DFT results

When Sn3Ge5S8 (space group Cm, #8) (Cm-ordered, unlike-pair fraction 38%) is calculated with DFT-HSE06 (remark: doubtful: it includes the strain energy of another functional's geometry), the relative energy taking the Cm atomic ordering with 25% unlike-species pairs as zero is 0.616 meV/atom.